formula & space group & case & theory & RPBE formation energy with respect to the mixture of competing phases [meV atom⁻¹] \\
\hline
TiGeSe & P4/nmm, tetragonal & compare: mixture & RPBE against the same mixture & 71 \\
strontium magnesium vanadium oxide Sr3MgV2O9 & P-3m1, trigonal & compare: mixture & RPBE against the same mixture & 161 \\
Pd-Al compound PdAl12 & Cmmm, orthorhombic & compare: mixture & RPBE against the same mixture & 32 \\
WAl12 & Im-3 & compare: mixture & RPBE against the same mixture & -3 \\
Ni2Si & Pnma & compare: mixture & RPBE against the same mixture & -40 \\
barium palladium oxide Ba3PdO & Pnma, orthorhombic & compare: mixture & RPBE against the same mixture & 84 \\
titanium nitride Ti7N8 & Fm-3m, cubic & compare: mixture & RPBE against the same mixture & 16 \\